Simulation summary

Task: estimate the HSE06 result for O interstitial near the amorphous Hf0.5Zr0.5O2/amorphous SiO2 interface (d = 5.8 Å from interface 2 into a-Hf0.5Zr0.5O2, bonding: 2 O (q = +2), 1 Hf + 2 Zr (q = -2)) (remark: one site in one model; a metastable level; its depth differs with its charge; this method missed its lab check; includes rebonding).
Answer: mass-weighted distortion ΔQ (0/-1) 21.8 amu^½ Å

Task: estimate the HSE06 result for O interstitial near the amorphous HfO2/amorphous In2O3 interface (d = 3.0 Å from interface 2 into a-HfO2, first shell: 3 Hf / 1 O (charge 0), 3 Hf (charge -2)) (remark: one site in one model; this method missed its lab check; includes rebonding).
Answer: mass-weighted distortion ΔQ (0/-2) 16.7 amu^½ Å

Q: What does HISS give for the Zn_Si-Zn_Si associate in Si (spin magnetic moments of 1 and 0 μB in charge states -1 and -2, respectively)?
A: The total mass-weighted distortion ΔQ (-1/-2) is 1.04 amu^½ Å and the max. atomic displacement, -1/-2 is 0.06 Å.

Q: What does r2SCAN give for a Fe_Si center in sinoite (N2OSi2) (spin magnetic moments of 3 and 4 μB in charge states +1 and 0, respectively) (remark: the spin is unsure)?
A: The total mass-weighted distortion ΔQ (+1/0) is 1.19 amu^½ Å and the max. atomic displacement, +1/0 is 0.11 Å.

Q: What does DD-r2SCAN give for a Sb_Ga center in GaP (spin magnetic moments of 0 and 1 μB in charge states +2 and +1, respectively)?
A: The total mass-weighted distortion ΔQ (+2/+1) is 1.83 amu^½ Å and the max. atomic displacement, +2/+1 is 0.12 Å.

Q: What does HISS give for a Sb_Hf center in ordered Hf0.5Zr0.5O2 in Pc (spin magnetic moments of 0 and 1 μB in charge states +1 and 0, respectively) (remark: one charge is never the lowest (negative U))?
A: The total mass-weighted distortion ΔQ (+1/0) is 3.10 amu^½ Å and the max. atomic displacement, +1/0 is 0.38 Å.

Task: estimate the HISS result for N on O's site next to a vacancy of O in monoclinic HfO2 in P21/c (on the O site with 4 Hf neighbours at a mean 2.20 Å and the O site with 3 Hf neighbours at a mean 2.08 Å, net spin 1 μB at charge 0 and 0 μB at charge -1, in a metastable form at charge -1).
Answer: total mass-weighted distortion ΔQ (0/-1) 3.31 amu^½ Å and max. atomic displacement, 0/-1 0.16 Å

Q: What does HISS give for a C_i center in m-O2Zr (overall spin moment 0 μB when the defect charge is +4, 1 μB when it is +3, metastable arrangement when it is +3) (remark: one charge is never the lowest (negative U))?
A: The total mass-weighted distortion ΔQ (+4/+3) is 2.39 amu^½ Å and the max. atomic displacement, +4/+3 is 0.28 Å.

Q: What does HSE06 give for Ca on Ga's site next to Si on Ga's site in wurtzite GaN in P63mc (net spin 1 μB at charge +1 and 0 μB at charge 0)?
A: The total mass-weighted distortion ΔQ (+1/0) is 1.90 amu^½ Å and the max. atomic displacement, +1/0 is 0.14 Å.

Q: What does HSE06 give for Sr on Ga's site in beta-Ga2O3 in C2/m (on the Ga site with 6 O neighbours at a mean 2.00 Å, net spin 2 μB at charge +1 and 1 μB at charge 0, in a metastable form at charge 0) (remark: the same atoms are lower as another defect)?
A: The total mass-weighted distortion ΔQ (+1/0) is 2.59 amu^½ Å and the max. atomic displacement, +1/0 is 0.22 Å.

Task: estimate the HSE06 result for O on As's site next to a vacancy of As in zinc-blende GaAs in F-43m (net spin 0 μB at charge +2 and 1 μB at charge +1, in a metastable form at charge +2) (remark: one charge is never the lowest (negative U)).
Answer: total mass-weighted distortion ΔQ (+2/+1) 7.69 amu^½ Å and max. atomic displacement, +2/+1 0.64 Å

Task: estimate the HSE06 result for Re on Cd's site in zinc-blende CdTe in F-43m (net spin 0 μB at charge +1 and 1 μB at charge 0, in a metastable form at charge 0) (remark: a lower electronic state was found).
Answer: total mass-weighted distortion ΔQ (+1/0) 4.62 amu^½ Å and max. atomic displacement, +1/0 0.19 Å